r2SCAN on HSE06 geometries predicts that a pair made of hafnium-site silicon and hafnium-site tungsten in ordered Hf0.5Zr0.5O2 (Pc) (polar orthorhombic phase, Hf and Zr in alternate (001) planes, charge -1, spin 3/2, about C1 symmetry, nucleus: Si with 4 O at 1.65 to 1.68 Å, part of the defect, 3.91 Å from the atom with the most spin) has a Voronoi spin population of the atom of 0.002 electrons.
PBEsol on HSE06 geometries predicts that Au on Si's site next to interstitial Li in diamond cubic Si (Fd-3m) (charge 0, spin 1, about C3v symmetry, nucleus: Si with 3 Si at 2.35 to 2.36 Å, 1 Au at 2.45 Å and 1 Li at 2.70 Å, 2.45 Å from the atom with the most spin, mean of 3 alike) (remark: the ground state is unsure) has a Voronoi spin population of the atom of 0.193 electrons.